Al2VTi (space group P4/mmm)
functional: SevenNet-l3i5 (machine-learned potential)
cell volume per atom: 15.2 Å³ per atom

Al3Rh2Ir (space group P4/mmm)
functional: DFT-r2SCAN
cell volume per atom: 13.3 Å³ per atom

In3CuP2S2 (space group P-4m2)
functional: SOGGA11
cell volume per atom: 23.9 Å³ per atom

Ni3PdCo4 (space group C2/m)
functional: DFT-r2SCAN
cell volume per atom: 11.3 Å³ per atom